DFT results

## reaction Co(tmeda)Cl2* → Co(tmeda)Cl* + Cl* on Si-terminated CoSi2(111), tmeda: tetramethylethylenediamine
rev-vdW-DF2 results
r(Co···Cl) of the scissile bond in the transition structure: 3.03 angstrom
magnitude of the imaginary frequency at the transition state in the rigid-slab approximation: 52 1/cm
q_ads(TS), net Bader charge: -0.85 e
ZPVE correction to the forward barrier height: -0.01 eV

## a free-standing (101) film of 6 cation layers cut from tetragonal (P42/nmc) Hf0.5Zr0.5O2, indexed on a 3.6 × 3.6 × 5.2 Å cell, Hf and Zr in alternate planes, with 2 H2O taken up on each face, doped with 1 Ge for Hf per 45 Å² cell, dopants in the second cation layer at the face with the higher vacuum level before doping
one-shot HSE06 on r²SCAN+rVV10 orbitals and geometries results
remark: the same calculation in r2SCAN+rVV10 missed its lab check
energy change on moving Ge from the film's middle to the site, negative if favorable: -0.281 eV per Ge

## SiO₂(101) (α-cristobalite, 4.9 OCH₃ nm⁻²), surface O atom (bonded to Si, and to Ga of the adsorbate; 1.3 Å below the adsorbate-free surface's top heavy atom) beside reacted GaMe3 (split into C2H6Ga (on O) and C2H6 (with CH3 from the slab, with no bond to the surface)), coverage = 0.61/nm2
r²SCAN ΔSCF on r²SCAN+rVV10 geometries results
remark: its lab check passed, but had no case like this; other products may be lower
O 1s core ionization energy (relative to the vacuum level of the surface with no adsorbate, calibrated using one experimental peak): 535.25 eV
O 1s CLS relative to the substrate component: -1.60 eV
initial-state contribution to the O 1s core-level shift relative to the substrate peak: -1.19 eV
O 1s core-level shift from the substrate line (final-state part only): -0.41 eV

## amorphous In-Ga-Zn oxide (In:Ga:Zn = 5:1:3), O atom (bonded to 3 In and 1 Zn; 3.85 Å from the defect) at interstitial H (charge +1; as a hydroxyl; nearest metals Zn at 2.4 Å, Zn at 2.5 Å, Zn at 2.5 Å, In at 2.6 Å and In at 2.7 Å)
HSE06 on r²SCAN geometries results
remark: such values missed their lab check; a learned potential made the glass; the structure isn't a minimum in HSE06; includes a lasting rearrangement of the glass
¹⁷O quadrupole coupling C_Q (eQV_zz/h): -2.94 MHz

## monoclinic hafnium dioxide, Sn_Hf-Sr_Hf complex, charge -1, spin 1/2, about C1 symmetry, nucleus: O with 1 O at 2.12 Å and 3 Hf at 2.14 to 2.19 Å, with the most spin
hybrid DFT (HSE06) results
remark: this charge is never the stable one
p-projected spin magnetization within the atom's PAW sphere: 0.452 electrons

## rock-salt magnesia, N_O-Va_Mg complex, charge +1, spin 1, about Cs symmetry, nucleus: O with 6 Mg at 2.07 to 2.15 Å, 3.95 Å from the atom with the most spin, mean of 2 alike
hybrid DFT (HSE06) results
isotropic hyperfine parameter a for ¹⁷O: -0.58 MHz
¹⁷O dipolar hyperfine coupling T (A∥ = a_iso + 2T): -0.41 MHz
nuclear quadrupole coupling constant of ¹⁷O: 0.54 MHz
nuclear quadrupole coupling asymmetry η: 0.86
Voronoi spin population of the atom: 0.003 electrons
p-projected spin magnetization within the atom's PAW sphere: 0.002 electrons

## the aqueous cleavage of the Ge-O bond of Ge(OH)3-OSiH3 (a cluster model of SiGe's oxide) by OH⁻, 4 further explicit waters, etchant at 1 mol/L, associative path
B3LYP-D4/C-PCM results
remark: this method missed its lab check
ΔG(lower → upper point) at T = 25 °C using the barrier-determining pair from ωB97M-V: 26.0 kJ mol⁻¹

## a-InGaZnO₄ surface at a coverage of 6.9 OH/nm², band of the O-H stretch of weakly hydrogen-bonded OH bonded to two Zn (one mode per cell) at the reacting site before the step O-SiH3* + H2O → O-SiH2(OH)* + H2 (earlier: SiH3(NiPr2) binds at O-H and loses NiPr2 as HNiPr2), 1.2 nm² surface cell
rev-vdW-DF2 results
remark: not checked against measurements; one small patch, and a learned potential made the glass
absolute IR intensity A per cell (E-field perpendicular to the surface): 16 km/mol

## Pca2₁ ZrO₂ with Ge on 3.12% and Ce on 3.12% of the cation sites, unstressed, disorder represented by a single Zr₃₀GeCeO₆₄ quasirandom cell
hybrid DFT (HSE06) results
remark: not checked against measurements
average high-frequency dielectric constant ε∞: 4.69

## protonolysis intermediate (W(NH₂)₃Cl₂ + NH₃ → W(NH₂)₄Cl + HCl, gas phase), doublet, whose only reacting bonds are the old H-N and the new W-N, off the path
PBE0-D3(BJ)//ωB97X-D3(BJ) results
remark: not checked against measurements; strong spin-orbit coupling is left out
enthalpy relative to the separated reactants at 298 K: -2.2 kJ mol⁻¹

## SiO2 on 4H-SiC(11-20), O atom (bonded to 1 C at 1.45 Å and 1 Si at 1.68 Å with an angle of 118°; 2.3 Å from the defect's centre; 0.5 Å into the amorphous SiO2 from the interface) at an O vacancy (charge 0; 0.6 Å into the amorphous SiO2 from the interface) in a stack
PBEsol ΔSCF on HSE06 geometries results
remark: atoms' shifts narrowly missed their lab check; one small model of the interface
ΔEB(O 1s) relative to the same atom in the defect-free system: -0.13 eV
initial-state O 1s binding energy shift relative to the same atom in the defect-free structure: 0.02 eV
screening part of the defect-induced O 1s core-level shift (same atom, with vs. without the defect): -0.15 eV

## baddeleyite (zirconium oxide), Cl_O-Va_Zr complex, -1 charge state, on the oxygen site with 3 zirconium neighbors between 2.05 and 2.16 Å
DFT (r2SCAN) results
remark: such values missed their lab check, which had only other elements
Zr 3d XPS binding energy shift from the pristine host (initial-state approximation, one atom 2.7 Å away from the defect center): -0.23 eV
Zr 3d XPS binding energy shift from the pristine host (initial-state approximation, one atom 3.2 Å away from the defect center): 0.13 eV
Zr 3d XPS binding energy shift from the pristine host (initial-state approximation, one atom 4.0 Å away from the defect center): -0.51 eV

## tantalum mononitride (space group P6̄2m), ε phase, shear on (011̄0) toward [21̄1̄0] with the other five stress components relaxed
DFT (r2SCAN) results
change in volume when sheared to 21% strain: 0.8 %
change in volume when sheared to 24.5% strain: 1.1 %
change in volume when sheared to 25.6% strain: 1.2 %
change in volume when sheared to 28% strain: 1.2 %

## single Bi adatom at an A step (with a square microfacet) of Zn(0001)
transition-state theory on PBEsol with r²SCAN+rVV10's prefactor results
remark: the same calculation in r2SCAN+rVV10 missed its lab check on barriers; only a scale, as the barrier is under 3 kT
k_hop,down per path (T = 25 °C): 3.5e+11 s⁻¹
k_hop,down per path (T = 100 °C): 4.6e+11 s⁻¹
k_hop,down per path (T = 250 °C): 6.3e+11 s⁻¹
k_hop,down per path (T = 400 °C): 7.5e+11 s⁻¹

## cadmium telluride (space group F4̄3m), under uniaxial strain perpendicular to (100), in-plane lattice parameters fixed
DFT (PBEsol) results
true stress at 1.2% tensile strain: 0.63 GPa
true stress at 3% tensile strain: 1.53 GPa
true stress at 6% tensile strain: 2.94 GPa
true stress at 9% tensile strain: 4.23 GPa
true stress at 12% tensile strain: 5.40 GPa
true stress at 15% tensile strain: 6.46 GPa

## Ge(111), with one H on each top Ge atom, etch step (*Ge)SiH(OH)2 → *GeH + Si(OH)2(g) (Si(OH)2 leaving), 1.25 nm² cell
HSE06-D3(BJ)//r²SCAN+rVV10 results
remark: r2SCAN+rVV10 missed its lab check on desorption
reaction energy ΔE with the products at infinite separation: 1.99 eV
desorption energy of the gas-phase product: 0.33 eV